Simulation summary

Crystal, Theory, Remark, Result
"a-Ta2O5-Nb2O5 (44 mol% Nb2O5, balance Ta2O5)", r2SCAN+rVV10, a learned potential made the glass, harmonic heat capacity (500 K) 0.421 J/(g K); harmonic heat capacity (600 K) 0.437 J/(g K)
a-La2O3-Al2O3-GeO2 (molar ratio 32.8:31.1:36.1), r2SCAN+rVV10, a learned potential made the glass, harmonic heat capacity (100 K) 0.192 J/(g K); harmonic heat capacity (150 K) 0.282 J/(g K); harmonic heat capacity (200 K) 0.351 J/(g K); harmonic heat capacity (250 K) 0.405 J/(g K); harmonic heat capacity (300 K) 0.445 J/(g K); harmonic heat capacity (400 K) 0.500 J/(g K)
a-B5N49Si46 (density 2.811 g/cm³), r2SCAN+rVV10, a learned potential made the glass, harmonic heat capacity (100 K) 0.175 J/(g K); harmonic heat capacity (150 K) 0.335 J/(g K); harmonic heat capacity (200 K) 0.482 J/(g K); harmonic heat capacity (250 K) 0.609 J/(g K); harmonic heat capacity (300 K) 0.715 J/(g K); harmonic heat capacity (400 K) 0.870 J/(g K)
a-HfO2-Al2O3-TiO2 (molar ratio 63:21.2:15.8), r2SCAN+rVV10, a learned potential made the glass, harmonic heat capacity (500 K) 0.445 J/(g K); harmonic heat capacity (600 K) 0.463 J/(g K)